Crystal, Space group, Case, Functional, Remark, Result
InP (indium(III) phosphide), F-43m, "Ga_In at the In core of the 90° Shockley partial dislocation, Burgers vector 1/6⟨112⟩, line along ⟨110⟩, glide plane (111), core structure: glide set, with the double-period reconstruction, one defect per 16.7 Å of line", r²SCAN, this method missed its lab check in Si, "Eb to the dislocation (q = 0, Eb > 0 attractive) 0.17 eV"
GaN, P63mc, "Co on Ga's site at the threading edge (a-type) dislocation, Burgers vector 1/3⟨11-20⟩, line along [0001], glide plane (1-100), core structure: 5/7 ring, one defect per 10.4 Å of line", r²SCAN, this method missed its lab check in Si; an electronic state is unsure, "dislocation binding energy (positive = attractive), EF at 51% of the gap above the VBM, charge +1 at the core and -1 in the bulk 1.83 eV; Eb to the dislocation (q = +1, Eb > 0 attractive) 2.84 eV; Eb to the dislocation (q = 0, Eb > 0 attractive) 1.69 eV"
Si, Fd-3m, "O on Si's site at the Lomer edge dislocation, Burgers vector 1/2⟨110⟩, line along ⟨110⟩, glide plane (001), core structure: 5/7 ring, one defect per 15.4 Å of line", r²SCAN, this method missed its lab check; the crystal between the cell's cores is strongly sheared, "dislocation binding energy for a Fermi level 0.21 eV above the valence band maximum, positive if attractive 1.61 eV; dislocation binding energy for a Fermi level 0.54 eV above the valence band maximum, positive if attractive 1.61 eV"
W (wolfram), Im-3m, "Sc replacing W at a ⟨100⟩ dislocation of edge character, Burgers vector ⟨100⟩, line along ⟨011⟩, glide plane (011), one defect per 8.9 Å of line", RPBE on PBEsol geometries, the same calculation in r2SCAN missed its lab check, dislocation binding energy Eb (Eb > 0 means attraction) 1.35 eV
SiC (carborundum), P6_3mc, "N substituting for C at the Si-core vacancy-type Frank partial dislocation, 4H polytype, Burgers vector 1/4[0001], line along ⟨11-20⟩, fault plane (0001), lowest core structure found, one defect per 12.3 Å of line", r²SCAN, this method missed its lab check in Si, "dislocation binding energy for a Fermi level 0.57 eV above the valence band maximum, positive if attractive 0.40 eV; dislocation binding energy for a Fermi level 1.74 eV above the valence band maximum, positive if attractive 0.80 eV"
CdTe (cadmium(II) telluride), F-43m, "Na_i at the Cd-core interstitial-type Frank partial, Burgers vector 1/3⟨111⟩, line along ⟨110⟩, fault plane (111), lowest core structure found, one defect per 18.5 Å of line", HSE06 on r2SCAN geometries, "the same calculation in r2SCAN missed its lab check in Si; the core shifts or is rebuilt, so it depends on the defects' spacing; includes the potential of a charged line, which depends on the cell", "dislocation binding energy for a Fermi level 0.93 eV above the valence band maximum, positive if attractive 0.50 eV; dislocation binding energy for a Fermi level 1.49 eV above the valence band maximum, positive if attractive 0.52 eV"
C (carbon), Fd-3m, "Sn dopant on the C lattice site at the Shockley partial with 90° between its line and Burgers vector, Burgers vector 1/6⟨112⟩, line along ⟨110⟩, glide plane (111), core structure: glide set, with the double-period reconstruction, one defect per 10.1 Å of line", HSE06 on r2SCAN geometries, "the same calculation in r2SCAN missed its lab check in Si; the core shifts or is rebuilt, so it depends on the defects' spacing", "Eb to the dislocation (q = 0, Eb > 0 attractive) 4.86 eV"
GaAs (gallium(III) arsenide), F-43m, "Be substituting for Ga at the Ga-core Lomer edge dislocation, Burgers vector 1/2⟨110⟩, line along ⟨110⟩, glide plane (001), core structure: 5/7 ring, one defect per 16.0 Å of line", HSE06 on r2SCAN geometries, "the same calculation in r2SCAN missed its lab check in Si; may be much too strong, as the cell's other dislocations add to the shear; only the best place tried, as it's hardly bound or is repelled; includes the potential of a charged line, which depends on the cell; the crystal between the cell's cores is strongly sheared", "Eb to the dislocation (q = -1, Eb > 0 attractive) -0.06 eV"